formula, symmetry, case, theory, remark, result
fluorine-passivated wurtzite ZnO(10-10) with 11.9 fluorine atoms per nm², -, "reaction Zn* + 2 F* + 2 CH3COOH(g) → Zn vacancy + Zn(CH3COO)2(g) + 2 HF(g) at a top Zn atom (originally bonded to 4 F and 1 O), in-plane supercell area: 1.34 nm2", RPBE//r²SCAN+rVV10, "r2SCAN+rVV10 missed its lab check on which materials etch; the surface is metastable, as it has a lower form", overall reaction energy per atom removed 1.22 eV
Ge–Ge bond scission by aqueous HF2⁻ in GeH(GeH3)(SiH3)-GeH3 (SiGe cluster model), -, "adduct-free direct pathway, 1 M etchant, 3 added explicit waters", PBE0-D3(BJ)/SMD//B3LYP-D4, this method missed its lab check; the change with temperature is unreliable; ωB97M-V's barriers for Ge and SiGe are far above those from measured etch rates, "log10 of the Eyring rate per bond in s⁻¹ (80 °C, 1 mol/L of etchant) -12.3"
gas-phase dissociative ionization e⁻ + InMe(SiMe3) → InMe⁺ + SiMe3 + 2 e⁻, -, -, r²SCAN-D4//ωB97X-D3(BJ), not checked against measurements, thermochemical threshold energy at 0 K 8.35 eV
ZrIrSn, P-62m, r2SCAN structure, DFT (r2SCAN), -, "product ρλ of resistivity and mean free path (constant mean free path, along a) 389 ×10⁻¹⁶ Ω m²; product ρλ of resistivity and mean free path (constant mean free path, along c) 14.3 ×10⁻¹⁶ Ω m²; product ρλ of resistivity and mean free path (constant mean free path, from the conductivity's mean over directions) 40.0 ×10⁻¹⁶ Ω m²"
alpha-Al2O3, R-3c, "Ge_Al center, charge 0, spin 1/2, about C3 symmetry, nucleus: Al with 6 O at 1.85 to 1.97 Å, 3.59 Å from the atom with the most spin, mean of 3 alike", r²SCAN on HSE06 geometries, this charge is never the stable one; the isotropic part lacks core polarization, isotropic ²⁷Al hyperfine coupling a 5.62 MHz; axial ²⁷Al hyperfine coupling b (A∥ = a + 2b) 0.54 MHz
"Si(100)-(2×1), with one OH and one H on each dimer, and every OH on the same side of the row", -, "C atom (bonded to H, O and 2 C) of intact adsorbed AlMe2(OiPr), coverage 0.85 per nm²", r²SCAN ΔSCF on r²SCAN+rVV10 geometries, "its lab check passed, but had no case like this", "core-level C 1s binding energy (from the vacuum level of the adsorbate-free surface, calibrated to one measured line) 290.44 eV"
second transition state in the aqueous cleavage of the Si-Si bond of SiH(OSiH3)(SiH3)-SiH3 (a cluster model of silicon's native oxide) by HF, -, "3 further explicit waters, etchant at 1 mol/L, associative path; at this point: Si-Si breaks and 2 H transfers", ωB97M-V/SMD//B3LYP-D4, -, Si-Si Wiberg bond order (bond to the leaving group) 0.12; intrinsic atomic orbital charge on the central Si 1.21 e; intrinsic atomic orbital charge on the leaving Si -0.21 e
amorphous In-Ga-Zn-O (In:Ga:Zn = 3:1:2), -, "12 Ga atoms, non-defective cell, melt-quench realization 4", r²SCAN with semicore states, such values missed their lab check; a learned potential made the glass, mean size of the quadrupole coupling C_Q of ⁷¹Ga (over all) 17.8 MHz; mean size of the quadrupole coupling C_Q of ⁷¹Ga (over the 9 bonded to 4 O) 16.8 MHz; mean size of the quadrupole coupling C_Q of ⁷¹Ga (over the 3 bonded to 5 O) 20.6 MHz
H-covered AlN(0001)-(2×2) surface with N adatoms, -, "reaction In(CH3)3(g) + H* → In(CH3)2* + CH4(g) (exchange with a surface group; the molecule's C atom bonds to the surface group's H atom, and the rest of the molecule stays on the surface) at a surface N adatom, 1.00 nm² simulation cell", ωB97M-V//r²SCAN+rVV10, not checked against measurements; a higher saddle may lie on the way, activation barrier (from the adsorbed state) 1.62 eV; transition-state energy (relative to the separated reactants) 0.54 eV; reverse barrier (from the adsorbed products) 1.62 eV
gaseous RuMeCl, -, name: chloro(methyl)ruthenium, binary-encounter-Bethe (BEB) theory on Hartree-Fock orbitals with an ωB97M-V threshold, not checked against measurements; Hartree-Fock's electronic state may differ from DFT's; a ground state's spin is unsure, "electron-impact ionization rate coefficient (Maxwellian electrons, kT = 2 eV) 2.8e-16 m³/s; electron-impact ionization rate coefficient (Maxwellian electrons, kT = 3 eV) 2.3e-15 m³/s; electron-impact ionization rate coefficient (Maxwellian electrons, kT = 5 eV) 1.5e-14 m³/s; electron-impact ionization rate coefficient (Maxwellian electrons, kT = 10 eV) 7.9e-14 m³/s"
TiN(001)–amorphous HfO2–TiN(001) junction with O added at an areal density of 5.2 nm⁻², -, Hf atom (bonded to 7 O at 2.03 to 2.82 Å; 3.0 Å from the defect's centre; 2.8 Å into the amorphous HfO2 from the electrode's outer plane) at F on N's site (in the electrode's outer plane) in a stack, LAK ΔSCF on r²SCAN geometries, "atoms' shifts narrowly missed their lab check; one small model of the interface; the stack has a lower, rebuilt form; includes a wider rearrangement of the stack; atoms move off their sites; a final state screened by an electron from the metal, up to 1 eV under the poorly screened one; the frozen core made Hf's shifts 21% too large in test molecules", core-level Hf 4f binding-energy shift (relative to the same atom without the defect) 0.00 eV
single MoS2 sheet, -, "one impact of a neutral 25 eV He atom, incident along the normal, aimed at a point 0.1 Å from the highest Mo atom, on a line that passes 1.77 Å from S at the top and 1.80 Å from S at the top, slab at 0 K, at the moment of the greatest force on the projectile", r²SCAN molecular dynamics, "one trajectory, not a mean", "force on the projectile 89.1 eV/Å; distance from the projectile to the nearest Mo atom 0.99 Å; depth of the projectile (below the host's highest atom, negative above it) 0.58 Å; kinetic energy of the projectile 0.36 eV"
Si-N cleavage reaction in silicon nitride wet etching by aqueous OH⁻ (model cluster SiF3-N(SiH3)2), -, "associative alternative to the lowest reaction path identified, at 1 M etchant with 3 more explicit waters", PBE0-D3(BJ)/SMD//B3LYP-D4, "this method missed its lab check; rough, as a constrained structure stands in for a saddle; ωB97M-V's Si-N barriers are far below those from measured etch rates", Gibbs energy barrier at 25 °C (largest rise from the reactants or any minimum reached first) 77.9 kJ/mol
"TiN(111), with a full layer of O in the places of the next N, and H on one O in three", -, "F atom (bonded to C; one of 6 alike) of intact adsorbed hexafluoroacetylacetone (enol), coverage 1.08 per nm²", PBEsol ΔSCF on r²SCAN+rVV10 geometries, "its lab check passed, but had no case like this; an idealized termination; a bond of the surface opens", "core-level F 1s binding energy (from the Fermi level, calibrated to one measured line) 687.84 eV"
aqueous half-reaction [CrO2F2] + 2 H2O + 3 H⁺ + 3 e⁻ ⇌ [CrF2(OH)(H2O)3], -, -, PBE0-D3(BJ)/SMD//B3LYP-D4 with no outer waters, the same calculation in ωB97M-V/SMD missed its lab check; the method's mean absolute error on like measurements is 0.38 V, standard reduction potential vs SHE 1.55 V
gaseous AlMe2(SiMe3), -, -, PBE0-D3(BJ), -, dipole moment 0.04 D; HOMO energy -6.38 eV; calculated HOMO-LUMO gap 5.22 eV; zero-point energy 476.7 kJ/mol; standard entropy at 298 K 503 J/(mol K); harmonic wavenumber of the strongest infrared band 738 cm-1
amorphous Si3N4 with 4.3 F and 4.3 NH per nm², -, -, HSE06 ΔSCF on r²SCAN+rVV10 geometries, "its lab check passed, but had no case like this; one small patch, and a learned potential made the glass; the surface is metastable, as it has a lower form", "core-level Si 2p3/2 binding energy (interior line, about 5 Å deep, from the vacuum level, calibrated to one measured line) 107.09 eV; core-level N 1s binding energy (interior line, about 5 Å deep, from the vacuum level, calibrated to one measured line) 402.91 eV"
a-In-Ga-O (cation ratio In:Ga = 1:2), -, "In atom (neighbours O at 2.13, 2.18, 2.22, 2.25 and 2.26 Å; H at 2.06 Å; nearest metal Ga at 3.08 Å; 2.06 Å from the defect) at an O vacancy holding one H (charge 0; as H on metal; the missing O was bonded to 2 In and 1 Ga; nearest metals Ga at 1.8 Å, In at 2.2 Å, In at 2.3 Å, Ga at 3.0 Å and Ga at 3.4 Å)", HSE06 on r²SCAN geometries, not checked against measurements; a learned potential made the glass; this method's Ga and In couplings were 30 to 70% too small in two measured radicals; the isotropic part lacks core polarization; this form is never the stable one in HSE06, isotropic ¹¹⁵In hyperfine coupling 77.5 MHz; principal ¹¹⁵In hyperfine value (smallest in size) 70.4 MHz; principal ¹¹⁵In hyperfine value (middle in size) 71.4 MHz; principal ¹¹⁵In hyperfine value (largest in size) 90.8 MHz
wurtzite AlN with Ca on 33.3% of the cation sites and Ta on 16.7% of the cation sites, -, "stress-free, one quasi-random Al24Ca16Ta8N48 cell", hybrid DFT (HSE06), -, static permittivity perpendicular to c (at fixed strain) 12.12; static permittivity along c (at fixed strain) 13.00
amorphous SiO2 film surface with an areal OH density of 4.1/nm², -, "ZrCl4 adsorbed on a full inhibitor layer of (dimethylamino)trimethylsilane (bound by SiMe3(NMe2) + H* → SiC3H9* + C2H7N; 2.8 per nm²), 1.45 nm² periodic slab model", optB88-vdW//r²SCAN+rVV10, not checked against measurements; one patch of a glass that a learned potential made; the slab has a lower form, molecular adsorption energy (negative if bound) -0.69 eV
"isolated K atom on defective free-standing ML 1T-ZrS2 (one V_S, upper S sublayer)", -, "as-landed position, atom supplied from below", r²SCAN+rVV10, this method missed its lab check, height above the sheet's mid-plane -3.64 Å
Cl-covered Si(001)-2×1, -, "reaction SiH4(g) + Cl* → SiH3* + HCl(g) (exchange with a surface group; the two bonds swap partners) at a surface Ge atom next to Si, 2.36 nm² cell", r²SCAN+rVV10, other bonds change too; the saddle covers only a later part of the step, zero-point correction to the activation barrier (from the adsorbed state) -0.05 eV; zero-point correction to the transition-state energy (relative to the separated reactants) -0.02 eV
gaseous MoF2(OH), -, name: difluoro(hydroxo)molybdenum, r²SCAN-D4//ωB97X-D3(BJ), not checked against measurements, vertical ionization energy 9.06 eV; adiabatic ionization energy 8.51 eV; vertical electron affinity 0.74 eV
amorphous In-Ga-Zn-O (In:Ga:Zn = 2:1:2), -, "Ga atom (with a share of the trapped electrons; neighbours O at 1.87, 1.92 and 2.12 Å; nearest metal In at 2.72 Å; 1.56 Å from the defect) at an O vacancy holding one H (charge -1; as H on metal; the missing O was bonded to 3 In and 1 Ga; nearest metals Ga at 1.6 Å, In at 2.2 Å, In at 2.4 Å, In at 2.5 Å and Ga at 3.4 Å)", LAK on r²SCAN geometries, "such values missed their lab check; a learned potential made the glass; it may ionize in a larger cell; metals trap two of the electrons, and in HSE06 such forms are almost never as stable as charge +1; includes a lasting rearrangement of the glass", quadrupole coupling C_Q of ⁷¹Ga 29.7 MHz; field-gradient asymmetry η 0.88
gaseous Al(vinyl)2, -, name: divinylaluminium, binary-encounter-Bethe (BEB) theory on Hartree-Fock orbitals with an ωB97M-V threshold, not checked against measurements, total electron-impact ionization cross section at 8 eV 0.242 Å²; total electron-impact ionization cross section at 10 eV 0.722 Å²; total electron-impact ionization cross section at 12 eV 1.73 Å²; total electron-impact ionization cross section at 15 eV 3.48 Å²; total electron-impact ionization cross section at 20 eV 6.36 Å²; total electron-impact ionization cross section at 30 eV 10.3 Å²
amorphous TiO2 film surface with an areal OH density of 4.1/nm², -, "reaction O-H* + HfCp(OMe)3 → O-Hf(C5H5)(OMe)2* + MeOH (HfCp(OMe)3 = (cyclopentadienyl)trimethoxohafnium), 10 Pa gas pressure, 1.46 nm² cell", transition-state theory on rev-vdW-DF2//r²SCAN+rVV10, this method missed its lab check on sticking probabilities; one patch of a glass that a learned potential made; with estimated vibrations, Arrhenius activation energy of the reaction from the adsorbed state (250 °C) 0.25 eV; log10 of the rate constant of the reaction from the adsorbed state in s⁻¹ (250 °C) 10.3; log10 of the reverse rate constant in s⁻¹ (250 °C) 8.3; log10 of the reaction probability per collision (250 °C) 0.0
the reaction MoO2Br2* → MoO2Br* + Br* on Mo(110) precovered with 3.6 C2H5 per nm², -, 1.12 nm² cell, harmonic transition-state theory on optB88-vdW//rev-vdW-DF2, "the same calculation in rev-vdW-DF2 missed its lab check on clean surfaces' barriers; the layer rearranges into a higher form than its reference, and a lower one may exist; the barrier may be too high, as the path starts above the reactants' lowest state; the saddle has no imaginary mode on a rigid slab; may be too fast, as any rise to the separated fragments isn't counted", log10 of the forward rate constant in s⁻¹ (200 °C) 3.9; log10 of the forward rate constant in s⁻¹ (300 °C) 5.4; log10 of the forward rate constant in s⁻¹ (400 °C) 6.4
"a fault with a vector of about [0.45 -0.41 0.5], which began as the Al-rich antiphase boundary on (2 1 0) with displacement vector 1/2[1 -1 1] in CsCl-type RuAl", -, -, PBEsol + Landauer transport, the same calculation in r2SCAN missed its lab check on pure metals' clean boundaries; it slid to another displacement vector as it relaxed, specific resistance 1.92 fΩ m²; mean electron reflection probability 72.0 %; Landauer conductance per area 0.3745 ×10¹⁵ S/m²
F occupying the oxygen site in underdense a-InGaZnO4 (ρ = 5.53 g cm⁻³), -, "charge -1, as a fluoride ion, with two electrons trapped near it, with F bonded to Ga at 1.95 Å, Zn at 2.06 Å, In at 2.65 Å", DFT (r2SCAN), a learned potential made the glass; in a larger cell the conduction band may take its electrons, "highest harmonic wavenumber of the defect's atoms, with the host held 409 cm-1; Bader charge of that F -0.81 e"
Cu atom inserted into amorphous La2O3, -, "charge q = +2, EF − E_VBM = Eg/2, mean of the per-cell minimum-energy sites", PBEsol on r²SCAN geometries, not checked against measurements; a learned potential made the glass; the glass settled further in some cells, solution energy (against bulk Cu) 1.64 eV; solution energy (against a free Cu atom) -2.43 eV
ZrNi2Al5, I4/mmm, r2SCAN-relaxed structure, r²SCAN + Boltzmann transport with a constant mean free path, this method missed its lab check; so anisotropic that a polycrystal's value can lie far from the mean, apparent carrier density from the size of the mean Hall coefficient at 295 K 2.41 ×10²² cm⁻³; Hall mobility at 295 K per nm of mean free path 1.55 cm²/(V s)
V_O near the a-HfO2/a-InGa3Zn2O8 interface, -, "z = 6.3 Å into a-InGa3Zn2O8 (z = 0 at interface 2), bonding neighbors: 3 Ga, 1 Zn", DFT (r2SCAN), one site in one model; a nearby site is lower; a lower state of another sort isn't counted; a lower structure may be missing; the same calculation in HSE06 missed its lab check, effective correlation energy U (charge +1) -0.98 eV